Simulation summary

B at the Σ5 (001) twist grain boundary in fcc Rh, 1.38 solute atoms per nm² | GGA-PBEsol (remark: the same calculation in r2SCAN missed its lab check) | minimum segregation energy over all sites, relative to the most stable bulk Rh site (negative if bound) -1.10 eV